DFT results

Compound; Case; Functional; Remark; Bader charge of the reacting O atom at the transition state [e]; Bader charge of the reacting Mo atom at the transition state [e]; Bader charge of the reacting C atom at the transition state [e]
a-SiO2 (4.1 OH/nm²); "reaction [C4H7O2]* + Mo(CO)6 → [C4H7O2]Mo(CO)5* + CO at a full inhibitor layer of butanoic acid (bound by nPrCOOH + OH* → C4H7O2* + H2O; 3.4 per nm²), A = 1.45 nm² per cell"; r2SCAN+rVV10; "an unconfirmed saddle; one patch of a glass that a learned potential made; the slab has a lower form"; -1.25; 1.49; 1.16